Computed values

formula, case, functional, Bader charge of the reacting Ni at the TS [e], Bader charge of the reacting C at the TS [e], Bader charge of the reacting Cl at the TS [e]
clean Ni(100) surface, "etch step CH3Cl(g) → CH3 (on 2 Ni) + Cl (on 4 Ni) (CH3Cl breaking its C-Cl bond), in-plane supercell area: 0.96 nm2", r²SCAN+rVV10, 0.14, -0.03, -0.44